NiGe₂ [Cmce, orthorhombic] by GGA-PBEsol -> cell volume per atom 14.7 Å³/atom
CrPt2Cd [P4/mmm], +2.4% uniaxial strain along [110] by GGA-PBEsol -> magnetic moment per atom 0.00 μB/atom
cubic double perovskite Ba₂ZnWO₆ by GGA-PBEsol -> absorption edge at α = 10 μm⁻¹ 3.367 eV, power reflection coefficient at 589 nm 18.50 %, optical constant n at 589 nm 2.509, extinction coefficient at 589 nm 0.000, optical constant n at 193 nm 2.244, extinction coefficient at 193 nm 0.851
AgAuZnSiTe4 [I-4] by r²SCAN -> formation energy from the elements -0.17 eV/atom
ordered ZnS₀.₂Se₀.₆Te₀.₂ [R3m, rhombohedral] by PET-OMat-S (machine-learned potential) (remark: without LO-TO splitting) -> highest-frequency Γ mode without LO–TO splitting 208 1/cm
Hg3Zn5S5Se3 [P3m1], +0.5% biaxial strain in the (0001) plane by r²SCAN -> theoretical smallest direct gap 0.204 eV
Mn₂Co₅Pt [P4mm, tetragonal] by PET-OMat-S (machine-learned potential) -> B0 163 GPa
FeCo₄Pt [P6/mmm, hexagonal] by EAM (force field) -> B0 209 GPa
MoCrGaC [P3̄m1, trigonal] by r²SCAN -> cell volume per atom 12.0 Å³/atom
TiVSn2S8 [P2/m] by r2SCAN+D3(BJ) -> cell volume per atom 20.8 Å³/atom
Ca₅Tl₄Sn [P4/mmm, tetragonal] by r²SCAN -> ρ_calc 6.590 g/cm³, average nearest-neighbour interatomic distance 3.324 angstrom, mean bond length between the Tl site and its 14 nearest neighbours 3.557 angstrom
CrMn₂Pt [Fm3̄m, cubic], on the lattice of CrMn2Co by vdW-DF-C09 (remark: doubtful) -> magnetic moment per atom 1.30 μB/atom